Computed values

bare Ta(110), ordered monolayer of the phosphonic acid C4H11O3P (R-PO(OH)2 → RPO3* + H2, R = butyl) by r2SCAN+rVV10 on rev-vdW-DF2 geometries (remark: not checked against measurements; a small difference, which magnifies errors) -> incremental reaction energy per added molecule (3.72 → 4.35 nm⁻², negative if exothermic) -2.3 eV, incremental reaction energy per added molecule (4.35 → 5.21 nm⁻², negative if exothermic) -3.2 eV